Formula & System & Functional & Shortest hydrogen bond (O-H···O, from the surface's H to the acceptor) [Å] & Largest change in C-O bond length on adsorption [Å] \\
\hline
2,2,6,6-tetramethyl-3,5-heptanedione (enol) adsorbed on α-cristobalite SiO2(101) with 4.9 single silanols per nm² & intact molecule, surface coverage 0.61 nm^-2 & r²SCAN+rVV10 & 1.68 & 0.013 \\